First-principles data

1. YSbS$_{3}$ (space group P2$_{1}$/m): r2SCAN+rVV10 EFG tensor eigenvalue V$_{zz}$ for Y -2.92 ×10²¹ V/m², yttrium electric field gradient (EFG) asymmetry parameter 0.41, EFG tensor eigenvalue V$_{zz}$ for Sb -15.9 ×10²¹ V/m², antimony electric field gradient (EFG) asymmetry parameter 0.36, abs(C$_{Q}$) for Sb 209 MHz, highest NQR transition frequency for Sb 61.1 MHz
2. NiAlAm$_{3}$S$_{7}$ (space group P6$_{3}$): r²SCAN V/N 21.4 Å³/atom
3. MgNi$_{4}$Si$_{6}$ (space group I$\bar{4}$2m): r²SCAN volume-specific absorption cross-section σ$_{abs}$/V of a small sphere in H₂O (400–700 nm) 13 μm²/μm³, volume-specific absorption cross-section σ$_{abs}$/V of a small sphere in H₂O (700–1350 nm) 6.5 μm²/μm³
4. Hf$_{4}$C$_{2}$O (space group C2/m): r²SCAN volume-specific absorption cross-section σ$_{abs}$/V of a small sphere in H₂O (400–700 nm) 16 μm²/μm³, volume-specific absorption cross-section σ$_{abs}$/V of a small sphere in H₂O (700–1350 nm) 6.3 μm²/μm³
5. Tl$_{2}$HgI$_{2}$F$_{2}$ (space group C2/m): r2SCAN+rVV10 m*$_{h}$ (∥ [10$\bar{1}$]) 0.85 m0, hole effective mass along b 0.97 m0, m$_{h}$ at 21° to the (001) plane normal 2.5 m0
6. PdCu$_{2}$Zn$_{8}$ (space group Imm2): r²SCAN imaginary part of the interband dielectric function at 3 eV 14, imaginary part of the interband dielectric function at 5 eV 4.4
7. Cu$_{2}$HgGeSe$_{3}$S (space group Cm): HSE calculated E$_{gap}$ 0.62 eV
8. Zr$_{2}$ON$_{2}$ (space group Pnma): r²SCAN hole mass parallel to the c-axis 0.37 m0, hole effective mass along a 0.62 m0, hole effective mass along b 3.4 m0